O vacancy decorated with 2 H atoms in the interfacial region of GeO2 on Ge(001), 0.4 Å deep in a-GeO2, measured from interface 1; TASK (remark: one site in one model; one charge is only metastable; the same calculation in HSE06 missed its lab check); transition level above valence band of Ge (+2/0): -0.10 eV; transition level above valence band of Ge (+1/0): -0.50 eV